U2Co2In(100) surface (#127), 3.7 Å thin film
functional: r²SCAN
work function φ: 3.29 eV

MgFeIr2 (#225)
functional: rVV10
net magnetization: 1.02 μ_B/atom

Ta4MoSSe9 (Cm), Sb substituting for Se (site 9 of 9), 1 in 27
functional: OFR2
N(E) within ~0.4 eV of E_F: 0.652 states/eV per atom

Zn2AlNO2 (Cmc21), (100) surface, 14.2 Å film
functional: WC
CBM depth below vacuum: 3.80 eV

Cd3ZnSTe3 (#38), neutral point defect Zn_S, 32-atom simulation cell, with respect to the elemental phases
functional: PET-MAD-S 1.6+D3(BJ) (machine-learned potential)
E_f: 3.52 eV

CrAl (Fd-3m), neutral Cr-on-Al antisite, 32-atom cell
functional: MS0
remark: doubtful
total magnetization of the cell: 3.002 Bohr magnetons
maximum local spin moment: 3.077 Bohr magnetons

potassium hexafluoronickelate(IV) (#225), (111) facet, 14.0 Å thin film
functional: PBEsol
ionization energy: 7.48 eV

ZnCd7S2Se4Te2 (#44)
functional: PBEsol
formation energy referenced to the Amm2 phases of Cd4SSe2Te and Zn4SSe2Te: 20.32 meV atom⁻¹

In3GaP2Sb2 (Pm), neutral Sb vacancy (next to 1 Ga and 3 In), 32-atom cell
functional: r²SCAN
N(E) within ~0.4 eV of E_F: 0.129 states/eV per atom

PtAu4Ag4(001) surface (#139), 4.1 Å thin film
functional: HSEsol
remark: doubtful: the k-mesh, or the interpolation on it, may be too coarse
N(E) within ~0.2 eV of E_F: 0.181 states/eV per atom

Mg2Sn2GeO8 (#5)
functional: r²SCAN
remark: doubtful
hole eff. mass (directional harmonic avg.): 2.667 m_e

Zr2N2O(100) surface (#139), 10.0 Å thin film
functional: HISS
CBM depth below vacuum: 1.89 eV

LaScZn8Ga4 (#12)
functional: r2SCAN+D3(BJ)-ATM
ΔH_f: -0.30 eV atom⁻¹

Cs2MnF5 (P4/mmm), Cd substituting for Mn, 1 in 4
functional: r²SCAN
remark: not the ground state
calculated E_LUMO − E_HOMO: 0.817 eV

RbMnO2 (P-1), S substituting for O (site 4 of 6), 1 in 12
functional: PBEsol
remark: not the ground state
energy of substitution: 2.07 eV

Pd2BiO4 (#2), point defect Sn_Bi, 1 out of 4
functional: PBEsol
N(E) within ~0.4 eV of E_F: 0.225 states/eV per atom